Simulation summary

compound	space group	case	theory	remark	result	experiment
orthorhombic Sn3O4	Pbam, no. 55	neutral Sn vacancy defect (6-fold site), 42-atom host supercell	DFT-HSE06	-	calculated widest gap near the Fermi level 1.162 eV; calculated gap between filled and empty levels 0.000 eV	undoped Sn3O4 (phase not stated): optical gap = 2.73 eV (microwave-hydrothermal flower-like microspheres)
monoclinic PtCo8RhNi	Cm, no. 8	-	DFT-HSE06	doubtful: the run may have ended in a false, metastable or unconverged electronic or spin state	net magnetic moment 1.65 μB per atom	-
monoclinic BiSr4Cs2SbO10	C2/m, no. 12	-	MACE-MPA-0 (machine-learned potential)	-	transverse speed of sound in a polycrystal 2.740 km/s; elastic Debye temperature 348.3 K	-
(001)-oriented triclinic CuCd2P2O8 surface	P-1, no. 2	film thickness 19.5 Å	DFT-HSE06	-	calculated band gap 3.93 eV	-
(100)-oriented tetragonal SnFe2U2 surface	P4/mbm, no. 127	film thickness 10.8 Å	DFT-PBEsol	-	mean distance to the nearest neighbour 2.525 Å; distance between the film's outermost nuclei 8.983 Å; shortest distance between two atoms 2.469 Å	-
monoclinic V3Ba2O9	P21, no. 4	La incorporated on the Ba sublattice (10-fold site), 1/4 substitution	HISS	doubtful	calculated widest gap near the Fermi level 2.415 eV; calculated gap between filled and empty levels 2.415 eV	-
Sc8BiSbTe6	Fmm2	-	DFT-PBEsol	-	density of states within about 0.4 eV of the Fermi level 0.656 states/eV per atom; shear modulus (Hill average) 38.22 GPa; Young's modulus (Hill average) 96.81 GPa; highest zone-centre vibration of the computed cell 235.7 cm⁻¹; energy of mixing from Sc4SbTe3 and Sc4BiTe3 in the Pmm2 structure -0.424 meV/atom; Poisson's ratio (Hill average) 0.267	-
(11-20)-oriented rhombohedral CrScAs2 surface	R-3m, no. 166	film thickness 7.5 Å	DFT-PBEsol	-	surface energy 1.43 J/m²	-